Formula, Space group, Case, Theory, Remark, Quadrupole coupling eQVzz/h of ⁷⁵As [MHz], Field-gradient asymmetry η, Net spin on the atom (in its Voronoi cell) [electrons], Net s spin on the atom (in its PAW sphere) [electrons], Net p spin on the atom (in its PAW sphere) [electrons], Net d spin on the atom (in its PAW sphere) [electrons]
zinc-blende GaAs, F-43m, "N on As's site next to Si on Ga's site, charge 0, spin 1/2, about Cs symmetry, nucleus: As with 1 Si at 2.45 Å and 3 Ga at 2.48 to 2.51 Å, 2.45 Å from the atom with the most spin, mean of 2 alike", HSE, this charge is never the stable one; probably depends on the cell's size, 65.0, 0.13, 0.028, 0.005, 0.005, 0.002